First-principles data

## HfO4Sn (space group I-4m2)
RPA@r2SCAN results
ΔH_f: -2.76 eV atom⁻¹

## Cu7Te (space group Fm-3m)
DFT-LDA results
remark: doubtful: it includes the strain energy of another functional's geometry
ΔH_f: 0.24 eV atom⁻¹

## AgInY6Zn4 (space group I4/mmm)
GGA-PBEsol results
ΔH_f: -0.39 eV atom⁻¹

## Mg2O3V (space group Immm)
optB88-vdW results
remark: doubtful: it includes the strain energy of another functional's geometry
ΔH_f: -2.70 eV atom⁻¹

## CuScBiCrO6 (space group Cm)
HSE06 hybrid DFT results
ΔH_f: -1.81 eV atom⁻¹

## Hf4S9TeZr (space group P3m1)
PET-OMat-S (machine-learned potential) results
remark: doubtful: it includes the strain energy of another functional's geometry
ΔH_f: -1.49 eV atom⁻¹

## ZrTeHBr (space group R3m)
MACE-MPA-0+D3(BJ) (machine-learned potential) results
ΔH_f: -1.12 eV atom⁻¹

## As4FeIr3Rb2 (space group C222)
r2SCAN meta-GGA results
ΔH_f: -0.47 eV atom⁻¹